DFT results

At the HSE06 level, a Hg dopant on a Hf site (Hg_Hf) in monoclinic hafnium dioxide in P21/c, #14 (charge -3, spin 1/2, about C1 symmetry, nucleus: Hf with 7 O at 2.06 to 2.21 Å, 3.89 Å from the atom with the most spin) (remark: this charge is never the stable one; the isotropic part lacks core polarization) shows a ¹⁷⁷Hf isotropic hyperfine parameter a_iso of 6.60 MHz and a ¹⁷⁷Hf anisotropic hyperfine parameter b (A∥ = a + 2b) of 0.67 MHz.